Crystal; Theory; Shortest bond from adsorbate Mo to surface Si [Å]; Shortest bond from adsorbate Mo to surface Mo [Å]; Shortest bond from adsorbate C to surface Si [Å]; Longest Mo-C bond length within the adsorbate [Å]; Longest C-C bond length within the adsorbate [Å]
Mo(cyclo[CCHCHCHCHCH]) adsorbed on Si-terminated hexagonal MoSi2(10-11); rev-vdW-DF2; 2.50; 2.85; 1.89; 2.36; 1.45